Calculations on AlGaLaSb3 (space group P3m1) with PBE+D3(BJ) yield an average electron effective mass of 0.05 mₑ.

With PBE, we obtain for Ge5SiN8 (space group R-3m) (+3% biaxial strain in the (0001) plane, other dimensions held) an average electron effective mass of 0.18 mₑ.

With GFN1-xTB (tight binding), we obtain for a two-dimensional crystal of MoSSe (-1.5% uniaxial strain in its plane, at right angles to a shortest lattice vector) an average electron effective mass of 0.58 mₑ.

Calculations on Mg3O2S (space group P-3m1) with WC yield an average electron effective mass of 0.27 mₑ.